Within HSE06-D3(BJ)//r2SCAN+rVV10, the reaction GeH3C4H9(g) → GeH2C4H9* + H* (dissociative adsorption) at two bonded surface atoms (bare Si and bare Si) on Si(110) with H termination away from the reaction site (1.25 nm² cell) (remark: not checked against measurements) is found to have a ΔE_ads before reaction (negative if bound) of -0.81 eV and a reaction energy at the most stable site found, from separated reactants to product of -2.81 eV.

Within rev-vdW-DF2//r2SCAN+rVV10, the reaction N-H* + Ta(NMe2)5 → N-Ta(NMe2)4* + HNMe2 (first ligand exchange) on NH₂/NH-terminated β-Si₃N₄(0001) (6.0 NH₂ nm⁻², 6.0 NH nm⁻²) (1.50 nm² cell) (remark: not checked against measurements) is found to have a ΔE_ads before reaction (negative if bound) of -0.59 eV, an E_rxn (separated products vs. separated reactants) of -0.08 eV and an energy change from separated reactants to products still adsorbed on the surface of 0.61 eV.

The reaction O-H* + Si(OEt)4 → O-Si(OEt)3* + EtOH (first ligand exchange) on amorphous SiO₂ with a surface OH concentration of 4.1 per nm² (1.45 nm² cell) was studied in r2SCAN+rVV10 (remark: not checked against measurements; one patch of a glass that a learned potential made), where its ΔE_ads before reaction (negative if bound) equals -1.52 eV, its E_rxn (separated products vs. separated reactants) equals -0.92 eV, its overall reaction energy at the best site found, separated reactants to separated products equals -1.05 eV, its energy change from separated reactants to products still adsorbed on the surface equals -1.51 eV and its desorption energy of the volatile product equals 0.59 eV.

Within RPBE//r2SCAN+rVV10, the reaction Ge2H6(g) → GeH3* + GeH3* (dissociative adsorption) at the two atoms of one dimer (bare Ge and bare Ge) on otherwise hydrogen-terminated Si(001) 2x1 surface (2.36 nm² cell) (remark: not checked against measurements) is found to have a ΔE_ads before reaction (negative if bound) of 0.13 eV and an overall reaction energy, from the separated reactants to the product of -1.32 eV.

The reaction C2H4(g) → C2H4* (addition to dangling bonds; one C atom bonds to each site) at neighbouring atoms of two dimers in one row (bare Ge and bare Ge) on clean Ge(001)-2×1 (2.56 nm² cell) was studied in rev-vdW-DF2//r2SCAN+rVV10 (remark: not checked against measurements), where its ΔE_ads before reaction (negative if bound) equals -0.57 eV and its overall reaction energy, from the separated reactants to the product equals -0.88 eV.